{"compound": "Pd2Au2AgCu2", "space_group": "C2/m", "system": "neutral palladium vacancy, 28-atom simulation cell", "method": "DFT (PBEsol)", "DOS near EF (about ±0.4 eV) [states/eV per atom]": 0.329}